compound, space group, system, theory, remark, result
wurtzite AlN, P6₃mc, "(Sc_Al–Hᵢ) defect complex, net spin 0 μB at charge +1 and 1 μB at charge 0, in a metastable form at charge 0", DD-r²SCAN, one charge is never the lowest (negative U); such values missed their lab check, emission linewidth at 0 K for hole capture by the 0 charge state 0.65 eV
diamond cubic Si, Fd-3m, "Bi on Si's site next to interstitial Cl, net spin 1 μB at charge +1 and 0 μB at charge 0", DFT-HSE06, it has rearranged away from the named sites; one charge is never the lowest (negative U); the pair isn't bound at some charges; such values missed their lab check, photoluminescence linewidth at 0 K for recombination of a conduction-band electron with the defect in charge state +1 0.07 eV; emission linewidth at 0 K for hole capture by the 0 charge state 0.07 eV
ordered Hf₀.₅Zr₀.₅O₂, Pc, "(V_O–V_O) defect complex, on the O site with 2 Hf + 1 Zr neighbours at a mean 2.11 Å and the O site with 2 Hf + 2 Zr neighbours at a mean 2.19 Å, net spin 0 μB at charge +2 and 1 μB at charge +1", DD-r²SCAN, a lower electronic state was found; such values missed their lab check, photoluminescence linewidth at 0 K for recombination of a conduction-band electron with the defect in charge state +2 0.49 eV
sapphire (Al₂O₃), -, "point defect Taᵢ, net spin 0 μB at charge +3 and 1 μB at charge +2, in a metastable form at charge +2", DFT-HSE06, one charge is never the lowest (negative U); it has rearranged away from the named sites; such values missed their lab check, photoluminescence linewidth at 0 K for recombination of a conduction-band electron with the defect in charge state +3 0.66 eV; emission linewidth at 0 K for hole capture by the +2 charge state 0.69 eV
monoclinic HfO₂, P2₁/c, "(C_O–La_Hf) defect complex, on the O site with 3 Hf neighbours at a mean 2.08 Å, net spin 1 μB at charge +2 and 2 μB at charge +1, in a metastable form at charge +1", DD-r²SCAN, it has rearranged away from the named sites; one charge is never the lowest (negative U); such values missed their lab check, photoluminescence linewidth at 0 K for recombination of a conduction-band electron with the defect in charge state +2 0.50 eV
4H-SiC, -, "point defect Al_C, on the hexagonal site of C, net spin 2 μB at charge +1 and 1 μB at charge 0", DD-r²SCAN, the same atoms are lower as another defect; the spin is unsure; such values missed their lab check, photoluminescence linewidth at 0 K for recombination of a conduction-band electron with the defect in charge state +1 0.39 eV; emission linewidth at 0 K for hole capture by the 0 charge state 0.39 eV
C, Fd3̄m, "point defect Cᵢ, net spin 1 μB at charge -1 and 0 μB at charge -2, in a metastable form at charge -1", DD-r²SCAN, such values missed their lab check, photoluminescence linewidth at 0 K for recombination of a conduction-band electron with the defect in charge state -1 0.19 eV; emission linewidth at 0 K for hole capture by the -2 charge state 0.20 eV
HfSiO4, I41/amd, "Sb on Hf's site, net spin 0 μB at charge -3 and 1 μB at charge -4", DD-r²SCAN, one charge is never the lowest (negative U); such values missed their lab check, emission linewidth at 0 K for hole capture by the -4 charge state 0.58 eV
beta-Si₃N₄, -, "(Ti_Si–V_N) defect complex, on the N site with 3 Si neighbours at a mean 1.73 Å, net spin 0 μB at charge -1 and 1 μB at charge -2, in a metastable form at charge -2", DD-r²SCAN, such values missed their lab check, photoluminescence linewidth at 0 K for recombination of a conduction-band electron with the defect in charge state -1 0.56 eV; emission linewidth at 0 K for hole capture by the -2 charge state 0.55 eV
β-Ga₂O₃, C2/m, "point defect Pd_Ga, on the Ga site with 6 O neighbours at a mean 2.00 Å, net spin 0 μB at charge +1 and 1 μB at charge 0", HISS, the host also self-traps holes; such values missed their lab check, emission linewidth at 0 K for hole capture by the 0 charge state 0.60 eV
hexagonal La2O3, P-3m1, "Fe on La's site, net spin 5 μB at charge 0 and 4 μB at charge -1", DFT-r2SCAN, one vibration describes it poorly; the host also self-traps holes; such values missed their lab check, emission linewidth at 0 K for hole capture by the -1 charge state 0.37 eV
monoclinic ZrO2, P21/c, "interstitial N, net spin 1 μB at charge 0 and 0 μB at charge -1, in a metastable form at charge 0", HISS, one charge is never the lowest (negative U); such values missed their lab check, photoluminescence linewidth at 0 K for recombination of a conduction-band electron with the defect in charge state 0 0.59 eV
cubic Sc₂O₃, Ia3̄, "point defect F_O, net spin 1 μB at charge 0 and 0 μB at charge -1", HISS, such values missed their lab check, emission linewidth at 0 K for hole capture by the -1 charge state 0.58 eV
wurtzite GaN, P63mc, "B on Ga's site next to a vacancy of N, net spin 0 μB at charge +3 and 1 μB at charge +2", DFT-HSE06, one charge is never the lowest (negative U); such values missed their lab check, photoluminescence linewidth at 0 K for recombination of a conduction-band electron with the defect in charge state +3 0.41 eV